First-principles data

| compound | symmetry | method | result |
|---|---|---|---|
| Ca8La8Mn7Fe8VO48 | P1, triclinic | r²SCAN+U | magnetization M 0.75 μ_B/atom |
| Ga8Sb7As | F-43m, cubic | r²SCAN+rVV10 | E_form -0.22 eV atom⁻¹ |